{"compound": "Mo2Co21B6", "space_group": "Fm-3m", "method": "PBEsol+DMFT at 600 K with a fixed double counting", "magnetic-ion PDOS normalized to the total DOS at the poorer DMFT gap edge (0 when the gap is absent or determined by a wide band) [%]": 0.00, "DMFT average long-lived local moment per Co atom [Bohr magnetons]": 0.44}